Simulation summary

C8H4N2S2 in P21/c / r2SCAN+rVV10 / absolute value of the nuclear quadrupole coupling constant of sulfur 27.4 MHz / highest S NQR frequency 14.8 MHz
NbMn4In in F-43m / r²SCAN / absolute value of the nuclear quadrupole coupling constant of manganese 32.8 MHz / highest Mn NQR frequency 9.24 MHz / electric field gradient Vzz at In -1.34 ×10²¹ V/m² / (Vxx − Vyy)/Vzz at the In site 0.00 / absolute value of the nuclear quadrupole coupling constant of indium 25.0 MHz / highest In NQR frequency 4.17 MHz
RbNiPuS3 in Cmcm / r²SCAN / absolute value of the nuclear quadrupole coupling constant of nickel 43.2 MHz / highest Ni NQR frequency 22.1 MHz
ScTiZn6 in P-6m2 / r²SCAN / absolute value of the nuclear quadrupole coupling constant of titanium 12.0 MHz / highest Ti NQR frequency 2.58 MHz
Sc2Ni5GaB2 in P4/mbm / r²SCAN / absolute value of the nuclear quadrupole coupling constant of gallium 16.6 MHz / highest Ga NQR frequency 8.32 MHz / electric field gradient Vzz at B -0.23 ×10²¹ V/m² / (Vxx − Vyy)/Vzz at the B site 0.89 / absolute value of the nuclear quadrupole coupling constant of boron 0.228 MHz / highest B NQR frequency 0.128 MHz
Sc2Cu6Zn in P-3m1 / r²SCAN / absolute value of the nuclear quadrupole coupling constant of copper 12.3 MHz / highest Cu NQR frequency 6.39 MHz / electric field gradient Vzz at Zn -0.79 ×10²¹ V/m² / (Vxx − Vyy)/Vzz at the Zn site 0.00 / absolute value of the nuclear quadrupole coupling constant of zinc 2.32 MHz / highest Zn NQR frequency 0.697 MHz
TiZn2Sn in P4/mmm / r²SCAN / absolute value of the nuclear quadrupole coupling constant of zinc 12.8 MHz / highest Zn NQR frequency 3.55 MHz / electric field gradient Vzz at Sn 16.6 ×10²¹ V/m² / (Vxx − Vyy)/Vzz at the Sn site 0.00
SrMgPt2Zn2 in P-3m1 / r²SCAN / absolute value of the nuclear quadrupole coupling constant of magnesium 2.88 MHz / highest Mg NQR frequency 0.863 MHz / electric field gradient Vzz at Zn 5.65 ×10²¹ V/m² / (Vxx − Vyy)/Vzz at the Zn site 0.00 / absolute value of the nuclear quadrupole coupling constant of zinc 16.7 MHz / highest Zn NQR frequency 5.00 MHz
ZrMnIn5 in P4/mmm / r²SCAN / absolute value of the nuclear quadrupole coupling constant of manganese 7.92 MHz / highest Mn NQR frequency 2.38 MHz
CuAuAl in C2/m / r²SCAN / absolute value of the nuclear quadrupole coupling constant of aluminum 6.39 MHz / highest Al NQR frequency 1.86 MHz
La2CuGeN in P2_1/m / r²SCAN / absolute value of the nuclear quadrupole coupling constant of germanium 22.4 MHz / highest Ge NQR frequency 3.51 MHz / electric field gradient Vzz at N 0.58 ×10²¹ V/m² / (Vxx − Vyy)/Vzz at the N site 0.43 / absolute value of the nuclear quadrupole coupling constant of nitrogen 0.286 MHz / highest N NQR frequency 0.245 MHz
SrNi2In9 in P6/mmm / r²SCAN / absolute value of the nuclear quadrupole coupling constant of nickel 3.89 MHz / highest Ni NQR frequency 1.95 MHz
Ca2Pd4GaGe3 in P-4m2 / r²SCAN / absolute value of the nuclear quadrupole coupling constant of gallium 17.8 MHz / highest Ga NQR frequency 8.88 MHz
Ba3ScTi2O9 in P-3m1 / r²SCAN / absolute value of the nuclear quadrupole coupling constant of titanium 2.03 MHz / highest Ti NQR frequency 0.436 MHz
ScZrS2 in R3m / r²SCAN / absolute value of the nuclear quadrupole coupling constant of zirconium 3.52 MHz / highest Zr NQR frequency 1.06 MHz
CaMg30TiO32 in P4/mmm / r2SCAN+U / absolute value of the nuclear quadrupole coupling constant of titanium 31.2 MHz / highest Ti NQR frequency 6.49 MHz
BaNiPu2N4 in Cmcm / r²SCAN / absolute value of the nuclear quadrupole coupling constant of nickel 18.9 MHz / highest Ni NQR frequency 9.49 MHz
BaSrCrO4 in P2_1/m / r2SCAN+U / absolute value of the nuclear quadrupole coupling constant of strontium 46.3 MHz / highest Sr NQR frequency 7.59 MHz / electric field gradient Vzz at Cr -1.67 ×10²¹ V/m² / (Vxx − Vyy)/Vzz at the Cr site 0.61 / absolute value of the nuclear quadrupole coupling constant of chromium 6.05 MHz / highest Cr NQR frequency 3.21 MHz
LiY5Mo2O12 in Cm / r2SCAN+U / absolute value of the nuclear quadrupole coupling constant of molybdenum 5.39 MHz / highest Mo NQR frequency 1.47 MHz
BaNiGe in P2_13 / r²SCAN / absolute value of the nuclear quadrupole coupling constant of nickel 5.47 MHz / highest Ni NQR frequency 2.74 MHz / electric field gradient Vzz at Ge 11.2 ×10²¹ V/m² / (Vxx − Vyy)/Vzz at the Ge site 0.00 / absolute value of the nuclear quadrupole coupling constant of germanium 53.1 MHz / highest Ge NQR frequency 8.85 MHz
NaGaWO5 in C2/c / r²SCAN / absolute value of the nuclear quadrupole coupling constant of gallium 8.19 MHz / highest Ga NQR frequency 4.56 MHz / electric field gradient Vzz at W 13.5 ×10²¹ V/m² / (Vxx − Vyy)/Vzz at the W site 0.82
ScHf3Te8 in R-3m / r2SCAN+rVV10 / absolute value of the nuclear quadrupole coupling constant of hafnium 783 MHz / highest Hf NQR frequency 165 MHz
Hf3Zr2Pt3 in P6_3/mcm / r²SCAN / absolute value of the nuclear quadrupole coupling constant of zirconium 68.5 MHz / highest Zr NQR frequency 20.5 MHz
MnHf(AsO4)2 in I-4m2 / r2SCAN+U / absolute value of the nuclear quadrupole coupling constant of hafnium 96.3 MHz / highest Hf NQR frequency 20.6 MHz
CaPd2O4 in I4_1/a / r²SCAN / absolute value of the nuclear quadrupole coupling constant of oxygen 4.22 MHz / highest O NQR frequency 1.15 MHz
Eu2ScMoO6 in P2_1/c / r2SCAN+U / absolute value of the nuclear quadrupole coupling constant of molybdenum 5.48 MHz / highest Mo NQR frequency 1.64 MHz
MnPd6Al in P4/mmm / r²SCAN / absolute value of the nuclear quadrupole coupling constant of aluminum 0.900 MHz / highest Al NQR frequency 0.270 MHz
Y4BiSb2As in P2/m / r2SCAN+rVV10 / absolute value of the nuclear quadrupole coupling constant of arsenic 4.94 MHz / highest As NQR frequency 2.61 MHz
CsNbOBr4 in C2 / r2SCAN+rVV10 / absolute value of the nuclear quadrupole coupling constant of niobium 91.5 MHz / highest Nb NQR frequency 15.1 MHz / electric field gradient Vzz at O -1.82 ×10²¹ V/m² / (Vxx − Vyy)/Vzz at the O site 0.33 / absolute value of the nuclear quadrupole coupling constant of oxygen 1.12 MHz / highest O NQR frequency 0.330 MHz
Ta5Ni4As4 in I4/m / r²SCAN / absolute value of the nuclear quadrupole coupling constant of arsenic 25.6 MHz / highest As NQR frequency 13.6 MHz
HfTaMoO6 in P-31c / r2SCAN+U / absolute value of the nuclear quadrupole coupling constant of tantalum 1099 MHz / highest Ta NQR frequency 235 MHz / electric field gradient Vzz at Mo 1.09 ×10²¹ V/m² / (Vxx − Vyy)/Vzz at the Mo site 0.00 / absolute value of the nuclear quadrupole coupling constant of molybdenum 0.579 MHz / highest Mo NQR frequency 0.174 MHz
Co4GeB in Pnma / r²SCAN / absolute value of the nuclear quadrupole coupling constant of boron 0.287 MHz / highest B NQR frequency 0.148 MHz